Calculations on Al5As2Sb3 (space group I-4m2) (+1% biaxial strain in the (001) plane) with PBE+D3(BJ) yield an energy relative to the unstrained cell of 1.500 meV/atom and a mean in-plane stress, positive in tension of 0.893 GPa.
With PBEsol, we obtain for BaCaF4 (space group R-3m) (biaxial ε∥ = +1.5%, (11-20) plane) an energy relative to the unstrained cell of 1.946 meV/atom and a mean in-plane stress, positive in tension of 1.248 GPa.
With LDA, we obtain for NbW2MoSi8 (space group P2/m) (biaxial ε∥ = +1%, (010) plane) (remark: doubtful) an energy relative to the unstrained cell of 3.572 meV/atom.
With SevenNet-0 (machine-learned potential), we obtain for a sheet of HfSnSe4 (+2% uniaxial strain along a shortest lattice vector) an energy relative to the unstrained cell of 1.990 meV/atom and a uniaxial stress, positive in tension of 0.742 N/m.
With PBE+D3, we obtain for SrCeO3 (space group P3m1) (+0.8% biaxial strain in the (0001) plane) an energy relative to the unstrained cell of 1.284 meV/atom and a mean in-plane stress, positive in tension of 1.758 GPa.
With MACE-MPA-0 (machine-learned potential), we obtain for MnVO4 (space group Cmcm) (uniaxially strained by +3% along [100], zero transverse strain) (remark: doubtful: it relaxed to a cell whose proportions differ from the given one's by over 8%) an energy relative to the unstrained cell of 6.739 meV/atom and a uniaxial stress, positive in tension of 5.551 GPa.
With PBEsol, we obtain for In2GaAlS5O (space group Cm) (-3.6% uniaxial strain along [010], other dimensions held) an energy relative to the unstrained cell of 11.77 meV/atom and a uniaxial stress, positive in tension of -5.596 GPa.
Calculations on Nd2SbO2 (space group I4/mmm) (biaxial ε∥ = -1%, (110) plane) with PBE (remark: doubtful: the reference from which the result counts may be unsound) yield an energy relative to the unstrained cell of -50.80 meV/atom.
Calculations on TaW3GeSi7 (space group Cm) (+3% uniaxial deformation along [010]) with r2SCAN yield an energy relative to the unstrained cell of 10.48 meV/atom and a uniaxial stress, positive in tension of 8.379 GPa.
With LDA, we obtain for Al2SeS (space group Pmn21) (-1.6% uniaxial deformation along [100]) (remark: doubtful: it relaxed to a cell whose proportions differ from the given one's by over 8%) an energy relative to the unstrained cell of 1.728 meV/atom and a uniaxial stress, positive in tension of -1.502 GPa.
Calculations on SiO2 (space group P6222) (-3% biaxial strain in the (0001) plane) with non-SCC DFTB (tight binding) yield an energy relative to the unstrained cell of 10.06 meV/atom and a mean in-plane stress, positive in tension of -4.099 GPa.
With SevenNet-0+D3(BJ) (machine-learned potential), we obtain for α-rhodium(III) oxide (biaxial ε∥ = +0.8%, (0001) plane) an energy relative to the unstrained cell of 0.901 meV/atom and a mean in-plane stress, positive in tension of 1.639 GPa.
Calculations on 4H-silicon carbide (uniaxially strained by +1% along [0001], zero transverse strain) with GFN1-xTB (tight binding) yield an energy relative to the unstrained cell of 1.573 meV/atom and a uniaxial stress, positive in tension of 4.432 GPa.
With PET-OMat-S (machine-learned potential), we obtain for MnCoP (space group Pnma) (biaxial ε∥ = -0.5%, (100) plane) an energy relative to the unstrained cell of 0.624 meV/atom and a mean in-plane stress, positive in tension of -1.792 GPa.
Calculations on Fe3Pt2Ni3 (space group P4mm) (-3% uniaxial deformation along [110]) with EAM (force field) yield an energy relative to the unstrained cell of 4.629 meV/atom and a uniaxial stress, positive in tension of -4.718 GPa.
Calculations on MgZnO2 (space group P4/mmm) (-1.6% uniaxial deformation along [110]) with rigid-ion Morse (force field) yield an energy relative to the unstrained cell of 1.988 meV/atom and a uniaxial stress, positive in tension of -4.405 GPa.
Calculations on aluminum antimonide (space group Pmmn) ((100) in-plane biaxial strain of +1.6%, no out-of-plane cell relaxation) with SevenNet-0 (machine-learned potential) (remark: doubtful) yield an energy relative to the unstrained cell of 4.230 meV/atom and a mean in-plane stress, positive in tension of 1.811 GPa.
With PBEsol, we obtain for cubic scandium dodecaboride (biaxial ε∥ = -0.75%, (110) plane) an energy relative to the unstrained cell of 1.897 meV/atom and a mean in-plane stress, positive in tension of -4.335 GPa.
Calculations on silver indium telluride (space group P-4m2) (shear strain of +1.2% between the [001] and [110] directions) with PBE yield an energy relative to the unstrained cell of 0.158 meV/atom and a shear stress of 0.228 GPa.
With MACE-MPA-0 (machine-learned potential), we obtain for Hf3Zr2N5 (space group R-3m) (biaxial ε∥ = -2.25%, (0001) plane) an energy relative to the unstrained cell of 16.51 meV/atom and a mean in-plane stress, positive in tension of -10.17 GPa.
With GFN1-xTB (tight binding), we obtain for Ga5AlP5As (space group Cm) (biaxial ε∥ = +1%, (001) plane) an energy relative to the unstrained cell of 1.508 meV/atom and a mean in-plane stress, positive in tension of 1.030 GPa.
With rigid-ion Morse (force field), we obtain for Al2ZrO5 (space group Cmcm) (biaxial ε∥ = +1%, (001) plane) an energy relative to the unstrained cell of 2.367 meV/atom and a mean in-plane stress, positive in tension of 3.343 GPa.
Calculations on Sc7AlN8 (space group C2/m) (-2.4% uniaxial deformation along [100]) with SevenNet-0 (machine-learned potential) yield an energy relative to the unstrained cell of 5.287 meV/atom and a uniaxial stress, positive in tension of -6.590 GPa.
Calculations on Al2PAs (space group R3m) (shear strain of +1.2% between the [0001] and [1-100] directions) with PBEsol yield an energy relative to the unstrained cell of 0.360 meV/atom and a shear stress of 0.444 GPa.
Calculations on wakefieldite (yttrium orthovanadate) (uniaxially strained by +3% along [110], zero transverse strain) with PBEsol yield an energy relative to the unstrained cell of 5.317 meV/atom and a uniaxial stress, positive in tension of 4.585 GPa.
With PBEsol, we obtain for ZrTiNb2N4 (space group R3m) (-1% biaxial strain in the (0001) plane) (remark: doubtful) an energy relative to the unstrained cell of 3.364 meV/atom.
With EAM (force field), we obtain for TaWMo2 (space group P2/m) (biaxial ε∥ = -2%, (001) plane) an energy relative to the unstrained cell of 18.52 meV/atom and a mean in-plane stress, positive in tension of -9.277 GPa.
With SevenNet-l3i5 (machine-learned potential), we obtain for magnesium metagermanate (space group C2/m) ((001) in-plane biaxial strain of +3%, no out-of-plane cell relaxation) an energy relative to the unstrained cell of 10.11 meV/atom and a mean in-plane stress, positive in tension of 4.731 GPa.
Calculations on a free-standing 2D crystal of zirconium disulfide (in-plane uniaxial ε = +4.8%, ⊥ shortest lattice translation, other dimensions kept constant) with LDA yield an energy relative to the unstrained cell of 21.11 meV/atom and a uniaxial stress, positive in tension of 3.628 N/m.
Calculations on Li4TiO4 (space group Cmcm) (+1% uniaxial strain along [001], other dimensions held) with PBE yield an energy relative to the unstrained cell of 0.427 meV/atom and a uniaxial stress, positive in tension of 1.484 GPa.
With PBEsol, we obtain for hexagonal-diamond Ge (space group P63/mmc) (+1.2% biaxial strain in the (0001) plane) an energy relative to the unstrained cell of 3.239 meV/atom and a mean in-plane stress, positive in tension of 1.837 GPa.
With PBE, we obtain for a free-standing 2D crystal of cadmium chloride (in-plane strain: +1.6%, biaxial) an energy relative to the unstrained cell of 2.654 meV/atom and a mean in-plane stress, positive in tension of 0.584 N/m.